Calculations on Y2HfAs3 in P-3m1 with HSE06 yield a minimum optical phonon frequency ω_min at the Γ point (imaginary modes negative) of 88.10 cm⁻¹.